Compound & Symmetry & System & Theory & Result \\
\hline
LaYRu2Si2 & P4mm & Gd substituting for Y, 1 in 4 & rMS-RPBEl & average DOS within approximately ±0.4 eV of the Fermi level 0.631 states/eV per atom; spin polarisation near the Fermi level -0.49 %; total magnetic moment per cell 7.704 μ_B; highest spin moment of any atom 6.929 μ_B \\
MgLaNi₂Ga₂ & P3̄m1, No. 164 & neutral Mg-on-Ni antisite (Mg_{Ni}), calculated in a cell of 24 atoms & PBEsol & average DOS within approximately ±0.4 eV of the Fermi level 0.637 states/eV per atom \\